Calculations on I1 Li1 O6 Pb2 (C2/m, #12) with DFT-r2SCAN yield a calculated min. direct gap of 3.52 eV and a calculated band gap with SOC of 3.19 eV.
Calculations on Ir1 Pd5 Zn6 (Cmmm, #65) with DFT-r2SCAN yield a real part of the relative permittivity at 633 nm of -3.8 and an absorptive part ε_2 of the complex permittivity for 633 nm light of 14.
Calculations on Ca3PbH2 (Cmcm) with r2SCAN shifted to the HSE06 gap yield a calculated absorption onset energy minus bandgap of 0.69 eV, a direct optical absorption onset E_onset at 10 μm⁻¹ of 1.47 eV, a direct absorption coefficient at 589 nm of 66 per μm and a η_max of an ideal 0.5 μm thick solar cell (direct transitions only) of 9.1 %.
Calculations on LaIr6Ge6 (P6/mmm) with DFT-r2SCAN yield an electronic DOS at the Fermi energy of 0.24 per eV per atom.
Calculations on Al3 Pd1 Zr2 (R-3m, #166) with DFT-r2SCAN yield a bulk modulus of 133 GPa.
With DFT-HSE06, we obtain for BaGe2As2 (P42mc) a calculated VBM–CBM gap of 0.70 eV.
Calculations on yttrium(III) borohydride (Y(BH4)3) (Fm-3c, #226) with DFT-r2SCAN yield an average volume of yttrium atoms by Bader partitioning of 13.3 Å^3, an average volume of boron atoms by Bader partitioning of 3.4 Å^3 and an average volume of hydrogen atoms by Bader partitioning of 9.5 Å^3.
Calculations on C3 S3 Ta4 Ti2 (C2/c, #15) with DFT-r2SCAN yield a plasma frequency of 4.39 eV, a square root of the mean-square Fermi velocity of 5.72 ×10⁵ m/s, a ρ·λ of 15.2 ×10⁻¹⁶ Ω m², a min. plasma freq. of 3.00 eV, a highest plasma frequency ω_p in any direction of 4.97 eV and a best-axis ρλ of 12.1 ×10⁻¹⁶ Ω m².
With DFT-r2SCAN, we obtain for Ba7 Nb4 O21 Ta2 (R-3m, #166) a transport spin polarization P_t of 24 %.
With r2SCAN+U+rVV10, we obtain for H10 Ni1 O16 P4 (P-1, #2) a site-averaged Ni spin moment (incl. induced contributions) of 2 Bohr magnetons.
With DFT-r2SCAN, we obtain for Ga2 Ni2 Ti1 (Pmmn, #59) a real part of the relative permittivity at 633 nm of 2.7 and an absorptive part ε_2 of the complex permittivity for 633 nm light of 19.
Calculations on Ba1 Br9 Cs3 Sr2 (P-3m1, #164) with DFT-r2SCAN yield a r2SCAN band gap without spin-orbit coupling of 4.87 eV.